DFT results

bare GaN(101̄0) surface, C atom (in C6H16NSi; bonded to 3 H and C; C-C 1.54 Å; one of 3 alike) of reacted SiH3(NiPr2) (split into C6H16NSi (on Ga and N) and H (on Ga)), adsorbed at a surface density of 1.01 × 10¹⁴ per cm²
functional: r2SCAN+rVV10
remark: other products may be lower
d(C–H): 1.09 Å
height z (z = 0 at the top heavy atom of the adsorbate-free surface): 4.3 Å

Cu(Me-amd) adsorbed on Al-terminated θ-CuAl2(001) precovered with 16.4 H per nm², 1.46 nm² cell, Me-amd: N,N'-dimethylacetamidinate
functional: r2SCAN+rVV10//rev-vdW-DF2
remark: the same calculation in rev-vdW-DF2 missed its lab check on clean surfaces; the surface itself rearranges; the layer rearranges into a higher form than its reference, and a lower one may exist; an adsorbed state may be short-lived; it may split as it lands; the search may have missed a lower arrangement of the layer; may include a further rebuilding of the surface
energy of adsorption (negative = exothermic): -4.97 eV
ΔE_ads relative to the clean surface (positive = weaker adsorption): -0.14 eV

amorphous SiO₂ with 4.1 OH/nm², those unreacted O-H bonds that were held in place (2 per cell) around the step O-H* + O-SiMe2(NMe2)* → (O)2SiMe2* + HNMe2 (earlier: SiMe2(NMe2)2 binds at O-H and loses NMe2 as HNMe2), lateral cell size 1.5 nm²
functional: finite-field PBEsol
remark: not checked against measurements; one small patch, and a learned potential made the glass; each bond is taken as a local mode
integrated molar absorption coefficient summed over their IR stretching bands (before the step, field normal to the surface): 13 km/mol

surface obtained by adding 8.4 Cl atoms per nm² to bare Cu(110), recoil ejection of Cu from the surface, Cu launched straight out along the surface normal, E_recoil = 6.24 eV, 7×Cu-Cu + 2×Cu-Cl bonds, 1.82 Å under the highest atom, A = 0.72 nm², T = 0 K, one run
functional: r2SCAN molecular dynamics
potential energy gain after 13.57 fs: 0.69 eV
potential energy gain after 24.92 fs: 1.10 eV
potential energy gain after 39.51 fs: 1.14 eV
potential energy gain after 52.2 fs: 1.81 eV
potential energy gain after 68.5 fs: 2.54 eV
potential energy gain after 86.95 fs: 2.76 eV